Computed values

ωB97X-D3(BJ) gives gaseous [(Cu(iPr-amd))2]⁺ (doublet, cation of: (N,N'-diisopropylacetamidinato)copper dimer) a least positive Hirshfeld partial charge among the copper atoms of 0.49 e, a most positive copper Hirshfeld atomic charge of 0.50 e, a Hirshfeld charge on each N,N'-diisopropylacetamidinato ligand of 0.00 e, a minimum Hirshfeld spin population on any Cu atom of 0.41, a highest Hirshfeld atomic spin density on any Cu atom of 0.42 and a Hirshfeld spin population on each N,N'-diisopropylacetamidinato ligand of 0.09.